{"compound": "orthorhombic ThTiN2", "space_group": "#62", "system": "(011) surface plane", "method": "r2SCAN meta-GGA", "work function [eV]": 2.5}
{"compound": "orthorhombic Mg3Ni2", "space_group": "#65", "system": "(111) surface plane, NSP calculation", "method": "r2SCAN meta-GGA", "work function [eV]": 3.7}
{"compound": "orthorhombic ZrWMo", "space_group": "#74", "system": "(110) surface plane", "method": "DFT (PBEsol)", "work function [eV]": 4.0}
{"compound": "BaNb2O3", "space_group": "Cmcm", "system": "(010) surface", "method": "r2SCAN meta-GGA", "work function [eV]": 2.0}
{"compound": "tetragonal Ta2Ru4SnGe", "space_group": "#141", "system": "(114) surface plane", "method": "r2SCAN meta-GGA", "work function [eV]": 4.2}
{"compound": "cubic LiTa3O3", "space_group": "#221", "system": "(211) surface plane", "method": "r2SCAN meta-GGA", "work function [eV]": 3.6}
{"compound": "tetragonal ScNb2Tc2", "space_group": "#139", "system": "(105) surface plane", "method": "r2SCAN meta-GGA", "work function [eV]": 4.5}
{"compound": "cubic Ir2HfIn", "space_group": "#225", "system": "(211) surface plane", "method": "DFT (PBEsol)", "work function [eV]": 4.2}
{"compound": "monoclinic NiTe3", "space_group": "#12", "system": "(001) surface plane, NSP calculation", "method": "r2SCAN+rVV10", "work function [eV]": 4.5}
{"compound": "orthorhombic LaIr", "space_group": "#63", "system": "(010) surface plane", "method": "r2SCAN+rVV10", "work function [eV]": 2.8}
{"compound": "TaCoB", "space_group": "Pnma", "system": "(210) surface", "method": "r2SCAN meta-GGA", "work function [eV]": 4.6}
{"compound": "tetragonal Nb2B", "space_group": "#140", "system": "(001) surface plane", "method": "r2SCAN meta-GGA", "work function [eV]": 4.9}
{"compound": "hexagonal Mo3N2", "space_group": "#194", "system": "(10-10) surface plane", "method": "r2SCAN meta-GGA", "work function [eV]": 4.9}
{"compound": "orthorhombic Rh5Ge3", "space_group": "#55", "system": "(101) surface plane", "method": "r2SCAN meta-GGA", "work function [eV]": 4.5}
{"compound": "tetragonal Zr7AgGa2", "space_group": "#123", "system": "(115) surface plane", "method": "DFT (PBEsol)", "work function [eV]": 4.1}
{"compound": "La2Co5Ga2", "space_group": "R-3m", "system": "(0001) surface", "method": "r2SCAN meta-GGA", "work function [eV]": 2.2}
{"compound": "Zr4NbGe3", "space_group": "I4/mcm", "system": "(111) surface", "method": "r2SCAN meta-GGA", "work function [eV]": 3.9}
{"compound": "hexagonal Co3ZnB2", "space_group": "#191", "system": "(10-10) surface plane, NSP calculation", "method": "r2SCAN meta-GGA", "work function [eV]": 4.3}
{"compound": "trigonal Ru2B", "space_group": "#164", "system": "(01-11) surface plane", "method": "r2SCAN meta-GGA", "work function [eV]": 5.2}
{"compound": "AuCu3-type HoGa3", "system": "(210) surface plane", "method": "r2SCAN meta-GGA", "work function [eV]": 3.4}
{"compound": "rhombohedral Ti2Ag2C", "space_group": "#166", "system": "(0001) surface plane", "method": "r2SCAN meta-GGA", "work function [eV]": 3.5}
{"compound": "tetragonal TaNbSn", "space_group": "#129", "system": "(001) surface plane", "method": "r2SCAN meta-GGA", "work function [eV]": 4.4}
{"compound": "Ag2Te2Se", "space_group": "R-3m", "system": "(10-1) surface", "method": "r2SCAN+rVV10", "work function [eV]": 5.0}
{"compound": "ThCr2Si2-type ScCo2Si2", "system": "(103) surface plane, NSP calculation", "method": "r2SCAN meta-GGA", "work function [eV]": 4.5}